{"formula": "melt-quenched amorphous InGaZnO₄ (quench rate 270 K/ps)", "case": "Zn atom (bonded to 4 O; 2.47 Å from the defect) at an O vacancy holding two H (charge +2; as one H on metal and a hydroxyl; the missing O was bonded to 1 In, 1 Ga and 2 Zn; nearest metals Ga at 1.8 Å, In at 2.1 Å, Zn at 2.4 Å, Zn at 2.5 Å and In at 3.5 Å)", "xc": "r2SCAN", "remark": "such values missed their lab check; a learned potential made the glass", "C_Q (e²qQ/h) of ⁶⁷Zn [MHz]": -20.3, "quadrupolar asymmetry parameter ηQ": 0.45}
{"formula": "amorphous In-Ga-Zn-O (In:Ga:Zn = 1:3:6)", "case": "Zn atom (bonded to 3 O; to 4 O without the defect; 1.87 Å from the defect) at an O vacancy (charge 0; the missing O was bonded to 1 Ga and 3 Zn; nearest metals Ga at 1.6 Å, Zn at 1.6 Å, Zn at 1.9 Å, Zn at 2.5 Å and Zn at 3.3 Å)", "xc": "LAK on r²SCAN geometries", "remark": "such values missed their lab check; a learned potential made the glass", "C_Q (e²qQ/h) of ⁶⁷Zn [MHz]": 20.1}
{"formula": "amorphous ternary oxide containing indium and zinc in a mole ratio of 1 to 3", "case": "Zn atom (bonded to 4 O; 3.71 Å from the defect) at interstitial H (charge -1; as a hydroxyl; nearest metals Zn at 2.2 Å, Zn at 2.4 Å, Zn at 2.4 Å, Zn at 2.4 Å and Zn at 2.4 Å)", "xc": "r2SCAN", "remark": "such values missed their lab check; a learned potential made the glass; it may ionize in a larger cell; metals trap two of the electrons, and in HSE06 such forms are almost never as stable as charge +1", "C_Q (e²qQ/h) of ⁶⁷Zn [MHz]": 13.8, "quadrupolar asymmetry parameter ηQ": 0.21}
{"formula": "amorphous In-Zn oxide (In:Zn = 1:5)", "case": "Zn atom (bonded to 4 O; 3.92 Å from the defect) at an O vacancy holding two H (charge +2; as one H on metal and a hydroxyl; the missing O was bonded to 3 In; nearest metals In at 2.1 Å, In at 2.2 Å, In at 2.9 Å, Zn at 3.5 Å and In at 3.6 Å)", "xc": "r2SCAN", "remark": "such values missed their lab check; a learned potential made the glass", "C_Q (e²qQ/h) of ⁶⁷Zn [MHz]": 25.0, "quadrupolar asymmetry parameter ηQ": 0.78}
{"formula": "amorphous In-Ga-Zn-O (In:Ga:Zn = 5:1:6)", "case": "Zn atom (bonded to 4 O at 1.96 to 2.10 Å), melt-quench model no. 4, without defects", "xc": "LAK on r²SCAN geometries", "remark": "such values missed their lab check; a learned potential made the glass", "C_Q (e²qQ/h) of ⁶⁷Zn [MHz]": 17.0}
{"formula": "amorphous In-Ga-Zn-O (In:Ga:Zn = 1:1:2)", "case": "Zn atom (bonded to 4 O; 3.93 Å from the defect) at interstitial H (charge -1; as a hydroxyl; nearest metals Ga at 2.3 Å, Zn at 2.4 Å, Zn at 2.5 Å, Zn at 2.5 Å and In at 3.1 Å)", "xc": "LAK on r²SCAN geometries", "remark": "such values missed their lab check; a learned potential made the glass; it may ionize in a larger cell; metals trap two of the electrons, and in HSE06 such forms are almost never as stable as charge +1", "C_Q (e²qQ/h) of ⁶⁷Zn [MHz]": 22.3}
{"formula": "amorphous In-Ga-Zn-O (In:Ga:Zn = 2:1:2)", "case": "Zn atom (bonded to 4 O at 1.91 to 2.08 Å), melt-quench model no. 3, without defects", "xc": "r²SCAN with semicore states", "remark": "such values missed their lab check; a learned potential made the glass", "C_Q (e²qQ/h) of ⁶⁷Zn [MHz]": -26.3}
{"formula": "amorphous In-Ga-Zn-O (In:Ga:Zn = 1:1:4)", "case": "Zn atom (bonded to 4 O; 3.95 Å from the defect) at an O vacancy holding one H (charge -1; as H on metal; the missing O was bonded to 2 Ga and 1 Zn; nearest metals Ga at 1.8 Å, Zn at 1.9 Å, Ga at 2.7 Å, Ga at 3.1 Å and Ga at 3.4 Å)", "xc": "LAK on r²SCAN geometries", "remark": "such values missed their lab check; a learned potential made the glass; it may ionize in a larger cell; metals trap two of the electrons, and in HSE06 such forms are almost never as stable as charge +1; the sign means little, as η is near 1", "C_Q (e²qQ/h) of ⁶⁷Zn [MHz]": -12.8}
{"formula": "amorphous In-Ga-Zn-O (In:Ga:Zn = 5:1:3)", "case": "Zn atom (bonded to 4 O at 1.92 to 2.13 Å), melt-quench model no. 2, without defects", "xc": "r²SCAN with semicore states", "remark": "such values missed their lab check; a learned potential made the glass", "C_Q (e²qQ/h) of ⁶⁷Zn [MHz]": 22.2}
{"formula": "amorphous ternary oxide containing gallium and zinc in a mole ratio of 1 to 5", "case": "Zn atom (bonded to 4 O; 2.49 Å from the defect) at interstitial H (charge +1; as a hydroxyl; nearest metals Zn at 2.4 Å, Zn at 2.5 Å, Zn at 2.5 Å, Zn at 2.6 Å and Zn at 2.6 Å)", "xc": "r2SCAN", "remark": "such values missed their lab check; a learned potential made the glass", "C_Q (e²qQ/h) of ⁶⁷Zn [MHz]": -21.4, "quadrupolar asymmetry parameter ηQ": 0.63}
{"formula": "amorphous ternary oxide containing indium and zinc in a mole ratio of 1 to 1", "case": "Zn atom (bonded to 4 O at 1.87 to 2.19 Å), melt-quench model no. 1, without defects", "xc": "HSE06 on r²SCAN geometries", "remark": "such values missed their lab check; a learned potential made the glass", "C_Q (e²qQ/h) of ⁶⁷Zn [MHz]": -35.9}
{"formula": "amorphous ternary oxide containing gallium and zinc in a mole ratio of 1 to 2", "case": "Zn atom (bonded to 4 O; 2.51 Å from the defect) at interstitial H (charge +1; as a hydroxyl; nearest metals Ga at 2.4 Å, Zn at 2.5 Å, Zn at 2.6 Å, Ga at 2.8 Å and Zn at 3.1 Å)", "xc": "r2SCAN", "remark": "such values missed their lab check; a learned potential made the glass", "C_Q (e²qQ/h) of ⁶⁷Zn [MHz]": -18.6, "quadrupolar asymmetry parameter ηQ": 0.20}
{"formula": "amorphous In-Ga-Zn-O (In:Ga:Zn = 4:2:3)", "case": "Zn atom (neighbours O at 1.97, 1.98, 2.00 and 2.16 Å; nearest metal Zn at 2.83 Å; 2.3 Å from the defect) at an O vacancy (charge +2; the missing O was bonded to 2 In and 2 Zn; nearest metals Zn at 2.3 Å, In at 2.5 Å, Zn at 2.6 Å, In at 3.1 Å and In at 3.3 Å)", "xc": "HSE06 on r²SCAN geometries", "remark": "such values missed their lab check; a learned potential made the glass; the sign means little, as η is near 1", "C_Q (e²qQ/h) of ⁶⁷Zn [MHz]": -12.6, "quadrupolar asymmetry parameter ηQ": 0.87}
{"formula": "amorphous In-Ga-Zn-O (In:Ga:Zn = 3:1:2)", "case": "Zn atom (bonded to 4 O; 2.90 Å from the defect) at an O vacancy (charge +2; the missing O was bonded to 3 In and 1 Zn; nearest metals In at 2.4 Å, In at 2.4 Å, In at 2.4 Å, Zn at 2.9 Å and In at 3.2 Å)", "xc": "r2SCAN", "remark": "such values missed their lab check; a learned potential made the glass", "C_Q (e²qQ/h) of ⁶⁷Zn [MHz]": -23.1, "quadrupolar asymmetry parameter ηQ": 0.39}
{"formula": "amorphous In-Ga-Zn-O (In:Ga:Zn = 1:2:1)", "case": "Zn atom (bonded to 5 O; 3.79 Å from the defect) at an O vacancy holding one H (charge -1; as H on metal; the missing O was bonded to 3 In and 1 Ga; nearest metals Ga at 2.3 Å, In at 2.3 Å, In at 2.4 Å, In at 2.5 Å and Zn at 3.1 Å)", "xc": "r2SCAN", "remark": "such values missed their lab check; a learned potential made the glass; it may ionize in a larger cell; metals trap two of the electrons, and in HSE06 such forms are almost never as stable as charge +1; includes a lasting rearrangement of the glass", "C_Q (e²qQ/h) of ⁶⁷Zn [MHz]": 21.7, "quadrupolar asymmetry parameter ηQ": 0.86}